First-principles data

Task: estimate the r2SCAN+rVV10 result for the band of the N-C stretch of CH2 bonded to C and N (mixed with the antisymmetric Si-N stretch of N bonded to two C and two Si; the 3rd highest in wavenumber of 3 such; one mode per cell) at the reacting site after the step Hf(NEtMe)4 → Hf(NEtMe)3* + NEtMe* on clean low-quartz SiO2(0001) terminated by siloxane bridges (slab model with a cell area of 1.4 nm²) (remark: not checked against measurements; the product may have lower forms; less sure, as it couples to atoms that were held).
Answer: infrared intensity (per cell, field normal to the surface) 2.5 km/mol